First-principles data

a-SiO<sub>2</sub> with 4.1 OH/nm², etch step (*O)3SiF + HF(g) → (*O)2SiF2 + *OH (HF breaking the Si-O back bond), initial Si site coordination: 1 F at 1.59 Å + 3 O at 1.60/1.63/1.63 Å, A<sub>cell</sub> = 1.45 nm²; RPBE//r2SCAN+rVV10 (remark: not checked against measurements; one patch of a glass that a learned potential made; one site of one small amorphous model; the reference surface relaxed to a lower form; the surface is metastable, as it has a lower form); adsorption energy E<sub>ads</sub> prior to reaction, with negative values for exothermic adsorption -0.37 eV; E(product) − E(separated reactants) -0.79 eV; reaction energy relative to the separated reactants, at the most favorable site found -1.30 eV
amorphous Si<sub>3</sub>N<sub>4</sub> functionalized with NH<sub>2</sub> (4.3/nm²) and NH (4.3/nm²), etch step (*N)2SiF2 + H2O(g) → (*N)SiF2(OH) + *NH (H2O breaking the Si-N back bond; once the site has reacted with 1 HF; the site also has a dative bond to *NH), at the Si that starts bonded to F at 1.64, F at 1.68, N at 1.86, N at 1.96 and N at 1.97 Å, whose 1.96 Å bond breaks, 1.16 nm² cell; RPBE//r2SCAN+rVV10 (remark: not checked against measurements; one patch of a glass that a learned potential made; one site of one small amorphous model; the surface is metastable, as it has a lower form); adsorption energy ΔE<sub>ads</sub> of the unreacted species (more negative = more strongly bound) -0.22 eV
hydroxylated α-Al<sub>2</sub>O<sub>3</sub>(0001) surface (15.3 bridging OH nm⁻²), reaction O-MoF5* + H2O → O-MoF4(OH)* + HF (co-reactant's ligand exchange; following O-H* + MoF6 → O-MoF5* + HF; the grafted Mo is bonded to one O of the surface), periodic surface cell, 1.37 nm²; RPBE//r2SCAN+rVV10 (remark: not checked against measurements); E<sub>ads</sub> of the unreacted molecule (negative = bound) -0.30 eV; reaction energy ΔE, separated reactants → separated products, at the most favorable site found 0.23 eV; reaction energy from separated reactants to adsorbed products, before desorption -0.05 eV
chlorine-covered silicon (001)-2×1 surface with its in-plane lattice parameter changed by +3.0%, reaction SiH4(g) + Cl* → H* + SiH3Cl(g) (exchange with a surface group; the two bonds swap partners) at a surface Si atom, periodic surface cell, 2.51 nm²; ωB97M-V//r2SCAN+rVV10 (remark: not checked against measurements); E<sub>ads</sub> of the unreacted molecule (negative = bound) -0.15 eV; reaction energy from separated reactants to separated products 0.00 eV; reaction energy from separated reactants to adsorbed products, before desorption -0.24 eV; E<sub>des</sub> of the gaseous product 0.24 eV